Simulation summary

compound & space group & case & functional & result \\
\hline
C$_8$MnTi$_7$ & #225 & double counting: fixed, bands: r2scan, kelvin: 600 & r²SCAN+DMFT at 600 K with a fixed double counting, paramagnetic & paramagnet's gap by DMFT 0.0 eV; instantaneous local moment by DMFT 2.66 μB \\
Ag$_2$InAs & Pmm2 & NM calculation & r²SCAN+rVV10 & volume 22.6 Å³/atom \\
Fe$_2$OCl$_4$ & Cmc2$_1$ & - & r²SCAN+U+rVV10 & bulk modulus 20 GPa \\
LiAl$_2$PN$_4$ & I$\bar{4}$2m & - & DFT-r2SCAN & net magnetic moment 0.00 μB/atom \\
YGaMoO$_6$ & P2$_1$/c & - & r²SCAN+rVV10 & density 4.44 g/cm³; energy above competing phases 81 meV/atom; cohesive energy 6.02 eV/atom \\
MoAl$_4$C$_3$ & P3m1 & - & DFT-r2SCAN & net magnetic moment 0.00 μB/atom \\
Ru$_2$IrO$_5$ & Pmn2$_1$ & - & DFT-r2SCAN & density 8.82 g/cm³; energy above competing phases 156 meV/atom; cohesive energy 5.16 eV/atom; states at Fermi level 0.47 per eV per atom \\
SrGdMnGaO$_6$ & P2$_1$ & - & r²SCAN+U & volume 11.1 Å³/atom \\
Nb12Mn3Fe & Fm-3 & - & DFT-r2SCAN & density 8.09 g/cm³; energy above competing phases 26 meV/atom; cohesive energy 5.71 eV/atom; states at Fermi level 0.62 per eV per atom \\
cascandite (CaScSi$_3$O$_8$(OH)) & - & - & DFT-r2SCAN & volume 11.5 Å³/atom \\
ScGaO2 & P21/c & - & DFT-r2SCAN & density 4.63 g/cm³; energy above competing phases 72 meV/atom; cohesive energy 5.92 eV/atom; states at Fermi level 0.03 per eV per atom \\
K$_2$SnSi$_3$O$_9$ & R3 & - & DFT-HSE06 & theoretical least direct gap 6.04 eV \\